Simulation summary

## Ag1 Sc1 Te2 (#10), neutral vacancy on the scandium sublattice (V(Sc)) (site 1 of 2), 32 atoms per supercell
r²SCAN results
calculated widest DOS gap near the Fermi level E_F: 0.682 eV
calculated occupied-unoccupied gap: 0.000 eV

## neptunium(001) surface (#62), d_slab = 3.5 Å
HSE results
E_vac − E_F: 3.07 eV

## Cd3Zn3S4Se2 (P-4m2), neutral Zn vacancy (next to 4 S), 24-atom cell
HSE results
remark: doubtful: the moment doesn't fit the electron count, so bands are partly filled on this k-mesh
calculated widest DOS gap near the Fermi level E_F: 1.811 eV
calculated occupied-unoccupied gap: 0.000 eV
total spin moment per cell: 1 μ_B
max. atomic spin moment m_s: 0.237 μ_B

## Ge7 Si2 Sn7 (#156), lead-for-germanium substitution (Pb(Ge)) (site 3 of 7), sublattice concentration 1/21
GGA-PBEsol results
energy of substitution: 0.65 eV

## Ni1 Ru1 (#156), copper-for-nickel substitution (Cu(Ni)) (site 3 of 4), dopant: Cu, 25%
HSE results
D(E) averaged from about 0.4 eV below to about 0.4 eV above E_F: 0.713 states/eV per atom

## Ba2 Ga4 Pd1 Pt3 (#21), lithium-for-gallium substitution (Li(Ga)) (site 2 of 3), sublattice concentration 1/12
r²SCAN results
energy of substitution: 0.28 eV

## Ge3 La1 Os1(100) surface (#107), d_slab = 4.4 Å
WC results
E_vac − E_F: 3.98 eV

## La1 Ni4 Sn2 Y1(11-20) surface (#187), d_slab = 8.7 Å
vdW-DF results
E_vac − E_F: 3.44 eV

## Bi1 La1 Ni1 (#194), antimony-for-bismuth substitution (Sb(Bi)), sublattice concentration 1/12
rVV10 results
remark: doubtful: it includes the strain energy of another functional's geometry
energy of substitution: -0.70 eV

## In2 Ir1(101) surface (#140), d_slab = 4.3 Å
GGA-PBEsol results
calculated energy band gap: 0.00 eV

## Al3 Ga2 Pt1 Sc3 (#189), neutral antisite scandium on the gallium sublattice (Sc(Ga)), 27-atom simulation cell, with respect to the elemental phases
r²SCAN results
energy of formation: 3.93 eV

## sodium chromate (#121), neutral vacancy on the chromium sublattice (V(Cr)), 28 atoms per supercell
r²SCAN results
total spin moment per cell: 6 μ_B
max. atomic spin moment m_s: 1.427 μ_B

## Ga3 In5 Se8 (#6), sulfur-for-selenium substitution (S(Se)) (site 8 of 8), sublattice concentration 1/16
HSE06+D3(BJ) results
calculated widest DOS gap near the Fermi level E_F: 1.255 eV
calculated occupied-unoccupied gap: 1.255 eV

## Hf5 Ru6 Ta1(001) surface (#71), d_slab = 20.3 Å
r²SCAN results
average distance from each atom to its closest neighbor: 2.721 angstrom
z_max − z_min of the slab's atomic positions: 18.33 angstrom
minimum atomic pair distance r_min: 2.544 angstrom

## Ag2 Pt3 Ti1 (#10)
EAM (force field) results
remark: doubtful: it relaxed to a cell whose proportions differ from the given one's by over 8%
volume: 15.6 A^3/atom

## C3 N1 (#65), phosphorus-for-carbon substitution (P(C)) (site 2 of 2), sublattice concentration 1/24
rVV10 results
remark: doubtful
c-axis lattice parameter: 6.274 angstrom

## Sc2Ir (Fd-3m)
optB86b-vdW results
remark: doubtful: it includes the strain energy of another functional's geometry
formation enthalpy: -0.78 eV/atom

## V6Ge2P (P31m), neutral V-on-Ge antisite, 27-atom cell, from the pure elements
PET-OMat-S (machine-learned potential) results
energy of formation: 1.54 eV

## Pt2 S3 Se1 (#11), two-dimensional crystal, 2 monolayers
sX-LDA results
calculated lowest direct bandgap: 1.445 eV

## Ge1 Si7 (#121), phosphorus-for-silicon substitution (P(Si)) (site 2 of 3), sublattice concentration 1/28
PET-OMat-S (machine-learned potential) results
energy of substitution: 0.10 eV

## Cu2 Se2 Sr1(11-20) surface (#164), d_slab = 4.1 Å
GGA-PBEsol results
conduction band minimum below the vacuum level: 2.60 eV

## Ag1 Cu1 (#166), zinc-for-copper substitution (Zn(Cu)), sublattice concentration 1/16
r²SCAN results
energy of substitution: -0.43 eV

## Mn3 Nb2 Pt1 (#166), neutral antisite manganese on the platinum sublattice (Mn(Pt)), 24 atoms per supercell
GGA-PBEsol results
remark: doubtful
total spin moment per cell: 1.581 μ_B

## Hf2 Te6 Ti1 (#148), two-dimensional crystal, 2 monolayers
rVV10 results
calculated energy band gap: 0.00 eV

## Fe1 Sc1 Zr2 (#62), tungsten-for-scandium substitution (W(Sc)), dopant: W, 25%
r²SCAN results
D(E) averaged from about 0.4 eV below to about 0.4 eV above E_F: 1.044 states/eV per atom

## Al4 As1 Ga1 P4 (#44)
TASK results
hole effective mass (harmonic mean over directions): 0.391 m0

## Fe1 Na1 P1(101) surface (#129), d_slab = 9.8 Å
HSE results
magnetization M: 0.98 μB/atom

## Li7 O6 Ta1 (#146), tin-for-lithium substitution (Sn(Li)) (site 1 of 3), sublattice concentration 1/14
r²SCAN results
total spin moment per cell: 1 μ_B
max. atomic spin moment m_s: 0.194 μ_B

## YNb2B6 (P6/mmm), (10-10) surface, 14.1 Å film
r²SCAN results
average distance from each atom to its closest neighbor: 2.012 angstrom
z_max − z_min of the slab's atomic positions: 12.63 angstrom
minimum atomic pair distance r_min: 1.750 angstrom

## Gd2 S5 Sn1 (#55), hafnium-for-gadolinium substitution (Hf(Gd)), sublattice concentration 1/8
GGA-PBEsol results
energy of substitution: 1.57 eV

## F4 Hg1 Na2(010) surface (#12), d_slab = 8.5 Å
r²SCAN results
calculated energy band gap: 2.54 eV

## Pd3 S2 Tl2 (#166), tin-for-thallium substitution (Sn(Tl)) (8-fold site), sublattice concentration 1/8
HSE results
D(E) averaged from about 0.4 eV below to about 0.4 eV above E_F: 0.380 states/eV per atom